Computed values

Calculations on F12 K2 Na1 V3 (R-3) with r2SCAN+U yield a theoretical band gap of 1.74 eV.